Calculated properties

DD-r2SCAN run on Ga1 N1, Be–vacancy complex (Be(Ga)–Vac(Ga)), total spin moment of 2 μB in the -2 charge state and 1 μB in the -3 charge state (remark: the pair isn't bound at some charges) finished: mass-weighted displacement ΔQ between the charge states (-2/-3) = 1.68 amu^½ Å, largest displacement of an atom between the charge states (-2/-3) = 0.10 Å